La₂ZnPtO₆ (11-20) (R-3, No. 148), slab thickness = 11.4 Å | HISS+SOC | calculated minimum direct band gap: 2.962 eV
orthorhombic Sb₂S₃, freestanding sheet, layer count 1 | rev-vdW-DF2 | calculated minimum direct band gap: 1.264 eV; vs measured: bulk Sb2S3 (Pnma): smallest direct gap = 1.72 eV (single crystal, direct, optical absorption)
CsHg₂GaSe₄ (001) (I222, No. 23), slab thickness = 4.6 Å | HSE06 | calculated minimum direct band gap: 3.155 eV
MgCdHgS₃ (010) (Imm2, No. 44), slab thickness = 4.1 Å | PBEsol | calculated minimum direct band gap: 1.910 eV
Cs₂Se (Fdd2, No. 43) | HSE06 | calculated minimum direct band gap: 3.134 eV
Na₃H₂I, (100)-cut slab, approximately 9 Å thick, indexed in the ordered unit cell, with K on the outermost Na sites | r²SCAN | calculated minimum direct band gap: 3.643 eV
InGaSe₂ (Imm2, No. 44) | HSE06+D3 | calculated minimum direct band gap: 1.470 eV
Cs2SnZn2Te4 (C2/m) | r²SCAN+SOC | calculated minimum direct band gap: 1.028 eV